Simulation summary

## trigonal Al4GeSe3(0001) surface (No. 164)
DFT-r2SCAN results
electron work function: 5.2 eV

## hexagonal Au17Zr36C18P (No. 187)
DFT-PBEsol results
magnetization M: 0.0 Bohr magnetons per atom

## H2Si4C4O (R-3m)
DFT-r2SCAN results
incompressibility: 71 GPa

## cubic RuCaBa2O6 (No. 225)
DFT-r2SCAN results
highest magnetic moment on any atom: 1.07 Bohr magnetons
spontaneous magnetization: 0.16 T
abs(P(E_F)): 100 %
energy gain of the FM state over the most stable alternative spin configuration: 9 meV per magnetic atom

## NaSrSb (F-43m)
r2SCAN+rVV10 results
E_f: -1.0 eV per atom

## triclinic Ti12K12PoS29 (No. 1)
r2SCANh results
theoretical band gap with SOC: 1.47 eV
crystal density: 2.72 g/cm³
ΔE vs. competing phases: 53 meV/atom

## orthorhombic RuPdO4(131) surface (No. 65)
DFT-r2SCAN results
surface energy: 1.3 J/m^2

## monoclinic scandium oxyorthosilicate (No. 14)
DFT-r2SCAN results
crystal density: 3.71 g/cm³
ΔE vs. competing phases: 28 meV/atom
cohesion energy: 6.91 eV per atom
experimental value: Sc2SiO5 (C2/c): density = 3.49 g/cm³

## orthorhombic magnesium orthotitanate (No. 62)
DFT-r2SCAN results
magnetization M: 0.0 Bohr magnetons per atom

## orthorhombic Al3VZr2 (No. 63)
DFT-r2SCAN results
incompressibility: 120 GPa

## BeCdSi2As4 (I-4), B on Si's site
a hydrogen-like model (on r2SCAN's band mass) results
remark: a hydrogen-like estimate
deepest defect level measured from the nearest band edge: 0.03 eV
defect acceptor level above the valence band edge: 0.03 eV

## Hg2CdTeSe2 (Cmc21)
DFT-HSE06 results
theoretical minimum direct energy gap: 0.45 eV

## tetragonal WTa3Sn2MgLiO16 (No. 113)
DFT-r2SCAN results
ΔE vs. competing phases: 18 meV/atom

## rhombohedral MoTi2Te2S4 (No. 166)
DFT-r2SCAN results
magnetization M: 0.0 Bohr magnetons per atom

## NbZnGaAl (I-4m2)
DFT-r2SCAN results
E_f: -0.3 eV per atom

## rhombohedral Os3WZr2(0001) surface (No. 166)
DFT-r2SCAN results
electron work function: 3.3 eV

## orthorhombic RuAlO4 (No. 65)
DFT-r2SCAN results
highest magnetic moment on any atom: 1.31 Bohr magnetons
spontaneous magnetization: 0.00 T
energy gain of the FM state over the most stable alternative spin configuration: -32 meV per magnetic atom

## monoclinic Zr5O2N5(20-3) surface (No. 12)
DFT-r2SCAN results
electron work function: 4.0 eV

## rhombohedral Ir3WY2(01-15) surface (No. 166)
DFT-r2SCAN results
electron work function: 3.7 eV

## tetragonal Ga5ZnZr2(118) surface (No. 139)
DFT-r2SCAN results
surface energy: 1.2 J/m^2

## Cu2Mg8S9 (P-31m)
r2SCAN+rVV10 results
incompressibility: 82 GPa

## orthorhombic silicon mononitride (No. 61)
DFT-HSE06 results
theoretical minimum direct energy gap: 3.40 eV

## rhombohedral VTi3O6(10-14) surface (No. 148)
DFT-r2SCAN results
electron work function: 3.1 eV

## chopinite Mg3(PO4)2 (P21/c)
DFT-r2SCAN results
electronic dielectric permittivity ε_el (r2SCAN meta-GGA): 2.54